DFT results

MACE-MPA-0 (machine-learned potential) predicts that monoclinic Zn₄SbB₃O₁₀ (Cm) has a frequency of the lowest Γ-point optical mode (negative values denote imaginary frequencies) of 38.52 cm-1.